Crystal	Symmetry	System	Method	DOS within ~0.4 eV of EF [states/eV per atom]
Hf4CN	I4_1md	substitutional phosphorus on the nitrogen site, 1 in 6	rev-vdW-DF2	0.448